NaBa4Al2B8O18Br3 [P42nm] by r2SCAN0 => calculated min. direct gap 6.00 eV, density 4.06 g/cc, formation energy ΔEcp relative to the most competing phases -15 meV/atom
Y2AuIn [#225] by r2SCAN+rVV10 => modulus of rigidity 32 GPa, Young's modulus 84 GPa
chalcopyrite BeGeAs2 by ensemble Monte Carlo (on r2SCAN's valleys corrected by HSE06) => drop in electron drift velocity from its peak to its value at twice the peak field at 600 K 5 %, electron vd,max (600 K) 0.448 10⁷ cm/s, electric field to reach 90% of the maximum electron drift velocity at 600 K 42 kV/cm, electron drift mobility in the field direction from Monte Carlo simulation at 600 K 170 cm²/Vs, average energy per electron at 600 K in an electric field of 100 kV/cm 0.250 eV, electron ⟨v⟩ over the first 50 nm travelled at F = 100 kV/cm and T = 600 K 0.55 10⁷ cm/s
Al2V4O9 [P-3c1] by an independent-particle absorption spectrum (r2SCAN, shifted to HSE06's gap) => calculated offset of the absorption edge above Eg 0.00 eV, optical birefringence at 589 nm 1.497, n at 589 nm 3.19